DFT results

According to r2SCAN+D3(BJ), SbNS₂Cl₆ in Immm has a formation enthalpy of -0.55 eV/atom.